Within r2SCAN-D4/SMD//B3LYP-D4, Zr silicate Si-O scission by F⁻(aq) (cluster model Si(OH)3-OZr(OH)3) (explicit solvation by 3 further H2O, 1 mol dm⁻³ etchant, by an associative mechanism) (remark: this method missed its lab check; includes the metal's uptake of water; the metal may hold too few waters; forms with a further bridge, which can be much lower, were left out) is found to have a free energy of the pre-reaction complex with respect to the isolated reactants at 25 °C of -49.1 kJ/mol, a G_rel of the 1st TS (forming Si–F bond, 25 °C, zero at separated reactants) of 22.8 kJ/mol, a G_rel of the intermediate (adduct, 25 °C, separated reactants as reference) of -11.9 kJ/mol, a ΔG(isolated reactants → transition state 2) for cleavage of the Si–O bond at 25 °C of 8.5 kJ/mol and a Gibbs free energy change from the separated reactants to the product complex at 25 °C of -20.1 kJ/mol.
Within transition-state theory on r2SCAN+rVV10, bis(ethylcyclopentadienyl)ruthenium adsorbed on a full inhibitor layer of pyrrole (bound by pyrrole → C4H4N* + ½ H2; 4.0 per nm²) on bare Cu(111) (1.48 nm² cell) (remark: not checked against measurements; with estimated vibrations) is found to have an Arrhenius desorption activation energy of the intact molecule at 250 °C of 0.90 eV, a lg(A/s⁻¹) for desorption of the undissociated molecule, T = 250 °C of 18.2, a decadic logarithm of the molecular desorption rate constant in s⁻¹ at 150 °C of 7.5, a decadic logarithm of the molecular desorption rate constant in s⁻¹ at 250 °C of 9.6 and a decadic logarithm of the molecular desorption rate constant in s⁻¹ at 350 °C of 11.0.